InMe3 adsorbed on hydroxylated bixbyite Y2O3(111), with 3.1 bridging OH per nm², not dissociated, surface concentration 0.52E14 cm-2 by r²SCAN+rVV10 -> shortest C_ads–Y_surf bond distance 2.93 Å, shortest In_ads–O_surf bond distance 2.17 Å, largest adsorption-induced change in In-C bond length 0.088 Å